Task: estimate the r2SCAN result for greenockite (cadmium(II) sulfide) (under biaxial strain of +1.5% in the (112̄0) plane, other dimensions fixed).
Answer: strain energy per atom 3.961 meV/atom and average in-plane normal stress (+ tensile, − compressive) 1.905 GPa

Task: estimate the PET-OMAD-S (machine-learned potential) result for AuGa₂Zr (#123).
Answer: formation energy -0.6 eV/atom

Q: What does r²SCAN+SOC give for N₆NbRu₂Zr₃ (#156) (remark: doubtful: it includes the strain energy of another functional's geometry)?
A: The formation energy is -1.1 eV/atom.

Q: What does optPBE-vdW give for Pt₂S₂Te₄Zr (#156) (under 1.5 GPa pressure)?
A: The calculated energy band gap is 0.0 eV.